Calculated properties

the aqueous conversion of [Ta(OH)3(H2O)3]²⁺ (distorted octahedral, singlet) to [Ta(OH)3(H2O)4]²⁺ (pentagonal bipyramidal, singlet), balanced by liquid water / ωB97M-V/SMD//B3LYP-D4 with no outer waters (remark: not checked against measurements) / change in standard Gibbs free energy at 25 °C: 15.2 kJ mol⁻¹
the aqueous conversion of [Co(NO3)(OH)(H2O)4] (octahedral, quartet, ligand bound by 1 O) to [Co(NO3)(OH)(H2O)2] (trigonal bipyramidal, quartet, ligand bound by 2 O), balanced by liquid water; ligand, in any protonation state: nitrate / LC-ωPBE-D3(BJ)/SMD//B3LYP-D4 with no outer waters (remark: not checked against measurements) / change in standard Gibbs free energy at 25 °C: -14.5 kJ mol⁻¹
aqueous conversion of [Co(CH3S)(H2O)5]⁺ (octahedral, quartet, ligand bound by 1 thiol S) to [Co(CH3S)(H2O)3]⁺ (tetrahedral, quartet, ligand bound by 1 thiol S), balanced by liquid water; ligand, in any protonation state: methanethiolate / ωB97M-V/SMD//B3LYP-D4 with no outer waters (remark: not checked against measurements) / change in standard Gibbs free energy at 25 °C: 10.3 kJ mol⁻¹
aqueous conversion of [In(CH3N5)(OH)2(H2O)3]⁺ (distorted octahedral, singlet, ligand bound by 1 ring N, protonated at ring N) to [In(CH2N5)(OH)(H2O)4]⁺ (octahedral, singlet, ligand bound by 1 ring N), balanced by liquid water; ligand, in any protonation state: 5-aminotetrazolate / ωB97M-V/SMD//B3LYP-D4 with no outer waters (remark: not checked against measurements) / change in standard Gibbs free energy at 25 °C: 2.3 kJ mol⁻¹
the aqueous conversion of [Cd(C6H4O2)(H2O)3] (trigonal bipyramidal, singlet, ligand bound by 2 phenolic O) to [Cd(C6H5O2)(OH)(H2O)3] (trigonal bipyramidal, singlet, ligand bound by 1 phenolic O, protonated at phenolic O), balanced by liquid water; ligand, in any protonation state: catecholate / ωB97M-V/SMD//B3LYP-D4 with 12 explicit outer waters and a learned potential's vibrations (remark: not checked against measurements; unsure by about 10 kJ/mol) / change in standard Gibbs free energy at 25 °C: 49.0 kJ mol⁻¹
aqueous conversion of [NiCl3(H2O)3]⁻ (octahedral, triplet) to [NiCl3(H2O)2]⁻ (square pyramidal, triplet), balancing H2O in the liquid state / ωB97M-V/SMD//B3LYP-D4 with no outer waters (remark: not checked against measurements) / change in standard Gibbs free energy at 25 °C: 6.4 kJ mol⁻¹
the aqueous conversion of [Cu(NH3)3(H2O)2]²⁺ (square pyramidal, doublet) to [Cu(NH3)3(H2O)3]²⁺ (octahedral, doublet), balanced by liquid water / LC-ωPBE-D3(BJ)/SMD//B3LYP-D4 with no outer waters (remark: not checked against measurements) / change in standard Gibbs free energy at 25 °C: 6.8 kJ mol⁻¹
the aqueous conversion of [NbO(C3H2O4)(OH)2(H2O)]⁻ (distorted octahedral, singlet, ligand bound by 2 carboxyl O) to [NbO(C3H2O4)(OH)2]⁻ (square pyramidal, singlet, ligand bound by 2 carboxyl O), balanced by liquid water; ligand, in any protonation state: malonate / PBE0-D3(BJ)/SMD//B3LYP-D4 with no outer waters (remark: not checked against measurements) / change in standard Gibbs free energy at 25 °C: 0.5 kJ mol⁻¹
aqueous conversion of [Zn(C2H3N)(H2O)5]²⁺ (octahedral, singlet, ligand bound by 1 N) to [Zn(C2H3N)(H2O)4]²⁺ (trigonal bipyramidal, singlet, ligand bound by 1 N), balanced by liquid water; ligand, in any protonation state: acetonitrile / LC-ωPBE-D3(BJ)/SMD//B3LYP-D4 with no outer waters (remark: not checked against measurements) / change in standard Gibbs free energy at 25 °C: 8.2 kJ mol⁻¹
aqueous conversion of [Zn(C6H4N3)(H2O)5]⁺ (octahedral, singlet, ligand bound by 1 ring N) to [Zn(C6H5N3)(OH)(H2O)3]⁺ (trigonal bipyramidal, singlet, ligand bound by 1 ring N, protonated at ring N), balanced by liquid water; ligand, in any protonation state: benzotriazole / ωB97M-V/SMD//B3LYP-D4 with no outer waters (remark: not checked against measurements) / change in standard Gibbs free energy at 25 °C: 13.2 kJ mol⁻¹
the aqueous conversion of [Co(CH2N5)(OH)(H2O)3] (trigonal bipyramidal, quartet, ligand bound by 1 ring N) to [Co(CH2N5)(OH)(H2O)2] (tetrahedral, quartet, ligand bound by 1 ring N), balanced by liquid water; ligand, in any protonation state: 5-aminotetrazolate / PBE0-D3(BJ)/SMD//B3LYP-D4 with no outer waters (remark: not checked against measurements) / change in standard Gibbs free energy at 25 °C: -1.8 kJ mol⁻¹
the aqueous conversion of [Ga(NH2OH)(OH)(H2O)4]²⁺ (octahedral, singlet, ligand bound by 1 O on N, protonated at amine N) to [Ga(NH2OH)(OH)(H2O)3]²⁺ (trigonal bipyramidal, singlet, ligand bound by 1 O on N, protonated at amine N), balanced by liquid water; ligand, in any protonation state: hydroxylamine / PBE0-D3(BJ)/SMD//B3LYP-D4 with no outer waters (remark: not checked against measurements) / change in standard Gibbs free energy at 25 °C: 21.2 kJ mol⁻¹